When CSiO₄ in F4̄3m is calculated with r2SCAN meta-GGA, the enthalpy of formation is -1.81 eV per atom.
We ran DFT-LDA on NbTa3Si4 in Pmmm (remark: doubtful: it includes the strain energy of another functional's geometry) and found that its enthalpy of formation is -0.31 eV per atom.
We ran SevenNet-0 (machine-learned potential) on GeGa₂Sb₂Te₇ in P3m1 (remark: doubtful: it includes the strain energy of another functional's geometry) and found that its enthalpy of formation is -0.17 eV per atom.
When Heusler TmAu₂In in Fm3̄m is calculated with DFT (PBEsol), the enthalpy of formation is -0.66 eV per atom.